Simulation summary

β-H$_2$CoO$_2$, -0.5% (0001) biaxial strain by r²SCAN+rVV10 (remark: doubtful: the average over energy may be far from the value at the Fermi level itself, and can even change the other way) → density of states N(E) averaged over approximately E$_F$ ± 0.2 eV 1.005 states/eV per atom
Ta$_3$Ti$_2$C$_5$ (C2/m, #12) by DFT (PBEsol) → density of states N(E) averaged over approximately E$_F$ ± 0.2 eV 0.300 states/eV per atom
Hf$_2$NbCN$_2$ (I4mm, #107), keeping the Hf$_2$ZrCN$_2$ lattice by SCAN → density of states N(E) averaged over approximately E$_F$ ± 0.2 eV 0.299 states/eV per atom
L11 NiCu, under uniaxial strain of -2.4% in the [1$\bar{1}$00] direction, other dimensions fixed by DFT (LDA) → density of states N(E) averaged over approximately E$_F$ ± 0.2 eV 0.764 states/eV per atom, mean carrier speed at the Fermi energy 3.834 10⁵ m/s, strain energy per atom 9.033 meV per atom
Mo$_2$N (dimolybdenum nitride) (P$\bar{3}$1m, #162) by DFT (PBE) → density of states N(E) averaged over approximately E$_F$ ± 0.2 eV 0.620 states/eV per atom
L21 LaCu$_2$In by DFT (LDA) → density of states N(E) averaged over approximately E$_F$ ± 0.2 eV 0.378 states/eV per atom, mean carrier speed at the Fermi energy 5.402 10⁵ m/s
PtTe2 (P-3m1), +1% biaxial strain in the (10-10) plane by PBE+D3(BJ) → density of states N(E) averaged over approximately E$_F$ ± 0.2 eV 0.436 states/eV per atom, strain energy per atom 1.764 meV per atom, half-trace of the in-plane stress tensor (compression negative) 1.204 GPa
VMoCl$_6$ (P$\bar{3}$1m, #162) by rVV10 → density of states N(E) averaged over approximately E$_F$ ± 0.2 eV 0.585 states/eV per atom, spin polarization around the Fermi energy 78.62 %, largest single-site spin moment (m$_{max}$) 1.439 μ_B
In$_2$BiF (P4/nmm, #129) by PBE+D3(BJ) → density of states N(E) averaged over approximately E$_F$ ± 0.2 eV 0.272 states/eV per atom
TiW$_2$NbSi$_4$ (Pmm2, #25) by DFT (PBEsol) → density of states N(E) averaged over approximately E$_F$ ± 0.2 eV 0.472 states/eV per atom
NbNi$_3$ (Pm$\bar{3}$m, #221) by DFT (LDA) → density of states N(E) averaged over approximately E$_F$ ± 0.2 eV 1.781 states/eV per atom, mean carrier speed at the Fermi energy 1.494 10⁵ m/s, largest single-site spin moment (m$_{max}$) 0.000 μ_B
TaVSe$_5$ (I4mm, #107), external pressure of 3 GPa by DFT (r2SCAN) → density of states N(E) averaged over approximately E$_F$ ± 0.2 eV 0.579 states/eV per atom
HfTi3Si4 (Pm) by DFT (PBE) → density of states N(E) averaged over approximately E$_F$ ± 0.2 eV 0.301 states/eV per atom
NbV (Cmmm, #65), +2.4% (010) biaxial strain, out-of-plane dimension fixed by LAK → density of states N(E) averaged over approximately E$_F$ ± 0.2 eV 1.680 states/eV per atom, mean carrier speed at the Fermi energy 3.709 10⁵ m/s, strain energy per atom 19.55 meV per atom, half-trace of the in-plane stress tensor (compression negative) 7.665 GPa
W2Nb3 (Fmmm) by DFT (PBE) → density of states N(E) averaged over approximately E$_F$ ± 0.2 eV 0.763 states/eV per atom
ordered Sn$_{0.375}$Ge$_{0.625}$ (P3m1, #156), uniaxially strained by +2.25% along [11$\bar{2}$0] by DFT (r2SCAN) → density of states N(E) averaged over approximately E$_F$ ± 0.2 eV 0.118 states/eV per atom